DFT results

* GeS$_{2}$Se$_{4}$Sn$_{2}$, 2D slab: DFT (LDA) (remark: doubtful: it includes the strain energy of another functional's geometry) ΔE$_{mix}$ vs. isostructural 2D Sn$_{3}$S$_{2}$Se$_{4}$ and 2D Ge$_{3}$S$_{2}$Se$_{4}$ 13.18 meV atom⁻¹
* Mg2Cd2S3Se in R3m, neutral Se vacancy, 32-atom cell, from the pure elements: SevenNet-l3i5 (machine-learned potential) E$_{form}$ 2.62 eV
* monoclinic ordered CaSn$_{0.5}$Ge$_{0.5}$Se$_{2}$ in P2/m, neutral lithium interstitial (Li$_{i}$), 32-atom cell, from the pure elements: DFT-PBEsol E$_{form}$ 0.13 eV
* CsMgBr3 in P63/mmc, neutral Mg vacancy, 30-atom cell, from the pure elements: r2SCAN+D3(BJ) (remark: doubtful: it includes the strain energy of another functional's geometry) E$_{form}$ 7.18 eV